Computed values

HSE06 ΔSCF on r2SCAN geometries predicts that the nearest metal to an H on metal at an O vacancy holding one H (charge -1; with two electrons trapped on metals) in InGaZnO$_4$ in a low-density amorphous state at 4.75 g/cm³ (remark: not checked against measurements; a learned potential made the glass; without the cell's charged background, about 0.2 eV higher per unit of positive charge; some sites may ionize in a larger cell; some sites aren't minima in HSE06; most sites are probably less stable than at charge +1) has a core-level In 3d binding-energy shift (relative to its element's mean in the defect-free film, mean over 4 sites where that is In) of 0.07 eV, a core-level In 3d binding-energy shift (relative to its element's mean in the defect-free film, lowest of 4 sites where that is In) of -0.46 eV and a core-level In 3d binding-energy shift (relative to its element's mean in the defect-free film, highest of 4 sites where that is In) of 0.34 eV.